Computed values

With r2SCAN+rVV10 on rescaled r2SCAN geometries, we obtain for S trapped at a vacancy of O in RuO$_{2}$ (space group P4$_{2}$/mnm, No. 136) (3 Ru and 1 O around the sulfur atom) (remark: not checked against measurements; run without spin, though r2SCAN would give the crystal moments) a binding energy E$_{b}$ between the vacancy and the S interstitial (zero-point vibrations omitted, positive if binding is favourable) of 4.61 eV and an energy released when the vacancy captures an interstitial S atom (positive if exothermic, with r²SCAN zero-point correction) of 4.65 eV.

Calculations on S trapped at a vacancy of Al in Ni3Al (space group Pm-3m) (S next to 12 Ni) with PBEsol on rescaled r2SCAN geometries (remark: not checked against measurements; run without spin, though r2SCAN would give the crystal moments) yield a binding energy E$_{b}$ between the vacancy and the S interstitial (zero-point vibrations omitted, positive if binding is favourable) of 3.05 eV and an energy released when the vacancy captures an interstitial S atom (positive if exothermic, with r²SCAN zero-point correction) of 3.10 eV.

Calculations on S trapped at a vacancy of Ir in IrO2 (space group P42/mnm) (S next to 3 O) with r²SCAN (remark: not checked against measurements) yield a binding energy E$_{b}$ between the vacancy and the S interstitial (zero-point vibrations omitted, positive if binding is favourable) of 5.26 eV and an interstitial S–vacancy binding energy including zero-point energy (positive = attractive) of 5.28 eV.